We ran Boltzmann equation in r2SCAN on tetragonal Cd1 Sb2 Si1 (space group I-42d, no. 122) (temperature: 300) and found that its r2SCAN BTE lattice thermal conductivity at room temperature, averaged over x, y and z is 6.12 W/m·K, its worst-direction phonon thermal conductivity k_ph at room temperature (Boltzmann transport, r2SCAN) is 5.75 W/m·K, its lattice thermal conductivity anisotropy ratio κ_max/κ_min at room temperature (BTE, r2SCAN) is 1.10, its mean phonon Γ/ω at room temperature (r2SCAN BTE) is 0.93 % and its coherence fraction κ_C/(κ_P + κ_C) at room temperature from r2SCAN BTE calculations is 1.62 %.

We ran Boltzmann equation in r2SCAN+rVV10 on Rb9In4As7 (space group P-1) (temperature: 300) and found that its r2SCAN BTE lattice thermal conductivity at room temperature, averaged over x, y and z is 0.37 W/m·K, its worst-direction phonon thermal conductivity k_ph at room temperature (Boltzmann transport, r2SCAN) is 0.32 W/m·K, its lattice thermal conductivity anisotropy ratio κ_max/κ_min at room temperature (BTE, r2SCAN) is 1.25 and its average frequency-normalised phonon broadening at room temperature from r2SCAN including dispersion interactions is 4.6 %.